Computed values

X2-scandium oxyorthosilicate, neutral He in an interstitial position (He<sub>i</sub>), simulation box of 32 atoms
functional: HSE
calculated widest gap near the Fermi level: 6.378 eV
calculated gap between filled and empty levels: 6.378 eV

K2Y4Cu4Se9 [C2/m]
functional: HSEsol
calculated widest gap near the Fermi level: 1.546 eV
calculated gap between filled and empty levels: 1.546 eV